Computed values

Crystal & Space group & Case & lab value & Method & Remark & Result \\
\hline
triclinic MnC₁₈N₅H₁₆O₄ & #2 & - & - & r2SCAN+rVV10 & - & calculated band gap 1.32 eV \\
C$_3$H$_9$Br$_2$ITe & C2/c & - & - & HSE06 & doubtful & hole mass (harmonic mean over directions) 7.440 m_e \\
RbTe & Pbam & uniaxial strain ∥ [100]: +0.8% & - & PBEsol & - & hole mass (harmonic mean over directions) 0.553 m_e; energy relative to the unstrained cell 0.122 meV/atom; uniaxial stress, positive in tension 0.142 GPa \\
L12 Fe$_3$Ga & - & uniaxial strain ∥ [111]: -2.25% & - & PBEsol & - & magnetic moment 1.70 μB/atom \\
PtHg$_5$ & P$\bar{6}$2m & - & - & rev-vdW-DF2 & doubtful: it includes the strain energy of another functional's geometry & formation energy 0.17 eV/atom \\
Nb8Si & I4/mmm & - & - & r2SCAN & - & formation energy -0.13 eV/atom \\
CrPt$_7$ & I4/mmm & uniaxial strain ∥ [001]: +3% & - & PBEsol+DMFT & - & largest lasting moment of a d shell in the paramagnet 3.433 μB; largest instantaneous moment of a d shell 3.695 μB \\
Na2IrBr6 & Fm-3m & - & - & PET-OMat-S (machine-learned potential) & without LO-TO splitting & highest zone-center phonon 225 cm-1 \\
La$_2$Dy$_2$Ge$_2$O & I4/mmm & - & - & SevenNet-0 (machine-learned potential) & without LO-TO splitting & highest zone-center phonon 221 cm-1 \\
Sc$_2$GaSb & Cmcm & - & - & MACE-MPA-0 (machine-learned potential) & - & lowest optical phonon at the zone centre (negative if imaginary) 50.43 cm⁻¹ \\
SnHgZn$_2$S$_4$ & I$\bar{4}$2m & - & - & HSE06 & - & formation energy -0.48 eV/atom \\
hexagonal Ge2Bi2Te5 & P-3m1 & -1.6% biaxial strain in the (0001) plane & - & PBEsol & - & hole mass (harmonic mean over directions) 0.150 m_e \\
IrPtNi$_4$Si$_6$ & Pmm2 & - & - & HSEsol & - & density of states within about 0.4 eV of the Fermi level 0.165 states/eV per atom \\
Ba$_2$BiNbO$_6$ & I4/m & - & - & MACE-MPA-0+D3(BJ) (machine-learned potential) & - & volume 16.1 Å³/atom \\
CdHg3Zn3Te7 & R3m & +2.4% biaxial strain in the (0001) plane & - & r2SCAN & - & volume 33.5 Å³/atom \\
CuO (copper monoxide) & Cmce & Cmc2₁ starting structure & CuO (tenorite, C2/c): density 6.4 g/cm³ & r2SCAN+rVV10 & - & density 6.641 g/cm³; mean distance to the nearest neighbour 1.961 Å; lattice constant a 3.913 Å; lattice constant b 5.190 Å; lattice constant c 7.835 Å; shortest distance from Cu to another atom 1.961 Å \\